Formula & Symmetry & Method & Result \\
\hline
Li$_2$CaMgAl$_2$N$_4$ & P$\bar{1}$ & r2SCAN & density ρ 2.80 g/cc; energy above the convex hull of competing phases 62 meV per atom; cohesive energy of the solid 4.45 eV per atom \\
La2FeO4 & I4/mmm & r2SCAN & density ρ 6.42 g/cc; energy above the convex hull of competing phases 42 meV per atom; cohesive energy of the solid 6.45 eV per atom \\
CaBiZnVO$_6$ & Ama2 & r2SCAN & density ρ 5.22 g/cc; energy above the convex hull of competing phases 90 meV per atom; cohesive energy of the solid 5.01 eV per atom \\
Co$_3$RuPd$_2$ & P2$_1$/m & r2SCAN & density ρ 10.54 g/cc; energy above the convex hull of competing phases 138 meV per atom; cohesive energy of the solid 4.65 eV per atom; density of states at the Fermi energy 0.82 per eV per atom \\
KCu$_3$Co$_4$Mn$_2$O$_{12}$ & P321 & r2SCAN+U & density ρ 5.05 g/cc; energy above the convex hull of competing phases 19 meV per atom \\
Re$_3$ON & P$\bar{3}$m1 & r2SCAN & density ρ 16.50 g/cc; energy above the convex hull of competing phases 55 meV per atom; cohesive energy of the solid 6.56 eV per atom; density of states at the Fermi energy 0.31 per eV per atom \\
Li3NbO4 & Pnma & r2SCAN & density ρ 3.19 g/cc; energy above the convex hull of competing phases 27 meV per atom; cohesive energy of the solid 5.42 eV per atom \\
HoPaO4 & R-3m & r2SCAN & density ρ 9.91 g/cc; energy above the convex hull of competing phases 11 meV per atom \\